Crystal & System & Method & Remark & Result \\
\hline
decomposition of surface-bound BH2 to surface-bound BH and hydrogen adatom on Ru(10-11) & - & r²SCAN+rVV10//rev-vdW-DF2 & the same calculation in rev-vdW-DF2 missed its lab check & forward activation barrier from the adsorbed reactant 0.08 eV \\
decomposition of surface-bound BHCl2 to surface-bound BCl2 and hydrogen adatom on Rh(111) & - & RPBE//rev-vdW-DF2 & - & forward activation barrier from the adsorbed reactant 0.06 eV; transition-state energy relative to the gas-phase reactant -0.60 eV \\
dissociation of adsorbed SiH into adsorbed H and Si on Mo(110) with 10.7 preadsorbed F atoms per nm² & supercell area of 1.12 nm² & optB88-vdW//rev-vdW-DF2 & the same calculation in rev-vdW-DF2 missed its lab check on clean surfaces' barriers; the layer rearranges into a higher form than its reference, and a lower one may exist; the layer has a lower arrangement that the search missed; the saddle is mainly another motion than the bond's breaking & forward activation barrier from the adsorbed reactant 0.30 eV; reverse activation energy relative to the separately adsorbed products 0.42 eV \\